Simulation summary

With r2SCAN meta-GGA, we obtain for Br$_2$F$_6$NbTl$_3$ (P-3m1, trigonal) a nearest-neighbour bond length d(Nb–F) of 1.91 Å, a nearest-neighbour bond length d(Tl–F) of 3.12 Å and a nearest-neighbour bond length d(Tl–Br) of 3.28 Å.